Simulation summary

PBEsol, quasi-harmonic to first order predicts that KNO in #14 has a direction-averaged linear CTE at room temperature from PBEsol of 38.5 10⁻⁶/K, an average Grüneisen parameter at room temperature (PBEsol) of 1.69 and a (∂P/∂T)_V at room temperature from PBEsol of 3.38 MPa/K.
PBEsol, quasi-harmonic to first order predicts that Y₆NiI₁₀ in #2 has a direction-averaged linear CTE at room temperature from PBEsol of 22.8 10⁻⁶/K, an average Grüneisen parameter at room temperature (PBEsol) of 0.99 and a (∂P/∂T)_V at room temperature from PBEsol of 1.13 MPa/K.
PBEsol, quasi-harmonic to first order predicts that Na₂TaNbO₆ in #146 has a direction-averaged linear CTE at room temperature from PBEsol of 15.3 10⁻⁶/K, an average Grüneisen parameter at room temperature (PBEsol) of 1.28, a (∂P/∂T)_V at room temperature from PBEsol of 3.19 MPa/K, a coefficient of linear thermal expansion parallel to the a axis at room temperature calculated with PBEsol of 7.8 10⁻⁶/K, a PBEsol thermal expansion coefficient of lattice parameter b at room temperature of 7.8 10⁻⁶/K and a PBEsol thermal expansion coefficient of lattice parameter c at room temperature of 30.3 10⁻⁶/K.
PBEsol, quasi-harmonic to first order predicts that BaAg₂GeS₄ in #121 has a direction-averaged linear CTE at room temperature from PBEsol of 11.4 10⁻⁶/K, an average linear thermal expansion coefficient from 300 to 1000 K calculated with PBEsol of 12.0 10⁻⁶/K and an average Grüneisen parameter at room temperature (PBEsol) of 0.98.
PBEsol, quasi-harmonic to first order predicts that Ni₃Al₇ in #229 has a direction-averaged linear CTE at room temperature from PBEsol of 10.6 10⁻⁶/K, an average linear thermal expansion coefficient from 300 to 1000 K calculated with PBEsol of 11.7 10⁻⁶/K and an average Grüneisen parameter at room temperature (PBEsol) of 1.49.
PBEsol, quasi-harmonic to first order gives Ba(OH)2·H2O in Pm a direction-averaged linear CTE at room temperature from PBEsol of 22.7 10⁻⁶/K, an average Grüneisen parameter at room temperature (PBEsol) of 1.03 and a (∂P/∂T)_V at room temperature from PBEsol of 2.23 MPa/K.
PBEsol, quasi-harmonic to first order predicts that Ba2Pd4GaSn in Pmm2 has a direction-averaged linear CTE at room temperature from PBEsol of 12.6 10⁻⁶/K, an average linear thermal expansion coefficient from 300 to 1000 K calculated with PBEsol of 12.9 10⁻⁶/K, an average Grüneisen parameter at room temperature (PBEsol) of 1.19 and a (∂P/∂T)_V at room temperature from PBEsol of 2.02 MPa/K.
PBEsol, quasi-harmonic to first order gives KLiMg₂H₆ in #162 a direction-averaged linear CTE at room temperature from PBEsol of 21.3 10⁻⁶/K, an average Grüneisen parameter at room temperature (PBEsol) of 0.85, a coefficient of linear thermal expansion parallel to the a axis at room temperature calculated with PBEsol of 17.7 10⁻⁶/K, a PBEsol thermal expansion coefficient of lattice parameter b at room temperature of 17.7 10⁻⁶/K and a PBEsol thermal expansion coefficient of lattice parameter c at room temperature of 28.3 10⁻⁶/K.